Calculated properties

Crystal	Symmetry	Case	Theory	Remark	Result
Cu2InAlSe2S2	C2	at 300 K	r2SCAN	-	median free path ℓ of the phonons that carry heat 180 nm; median group speed of heat-conducting phonon modes 2.5 km s⁻¹; median phonon scattering time for heat-carrying modes 59 ps
AgCuGeF6	P-31c	-	r2SCAN	has imaginary modes; may be too low, without LO-TO splitting	max. phonon frequency 609 cm-1
RbOH	Cmc21	-	r2SCAN	-	elastic constant C44 15.5 GPa; elastic constant C55 21.2 GPa; elastic constant C66 6.1 GPa
Ba2Ti6O13	C2/m	-	r2SCAN+U	-	max. phonon frequency 875 cm-1; zone-center wavenumber νLO of the highest longitudinal mode 875 cm-1; DOS-weighted average phonon frequency ωav 353 cm-1; Debye temperature from the mean lattice vibrational frequency 677 K; largest phonon band gap 0 cm-1; zero-point energy correction 65.6 meV atom⁻¹
BiSiTe3	R-3	-	HSE06+SOC	-	thermopower of the undoped material at 300 K assuming DOS-proportional scattering -500 uV/K; thermopower of the undoped material at 600 K assuming DOS-proportional scattering -287 uV/K; thermopower of the undoped material at 900 K assuming DOS-proportional scattering -188 uV/K
WAl5	P6322	-	r2SCAN	-	E_f -0.18 eV atom⁻¹
Mg3N2	P63/mmc	at 600 K	r2SCAN	-	median free path ℓ of the phonons that carry heat 5.4 nm; median group speed of heat-conducting phonon modes 4.9 km s⁻¹; median phonon scattering time for heat-carrying modes 1.0 ps
BaHfS3	Pnma	p-type carriers	HSE06+SOC	-	thermoelectric power (TEP) at 900 K with doping of 1e+18 per cubic centimetre 787 uV/K; thermoelectric power (TEP) at 900 K with doping of 1e+19 per cubic centimetre 588 uV/K; thermoelectric power (TEP) at 900 K with doping of 1e+20 per cubic centimetre 392 uV/K; thermoelectric power (TEP) at 900 K with doping of 1e+21 per cubic centimetre 208 uV/K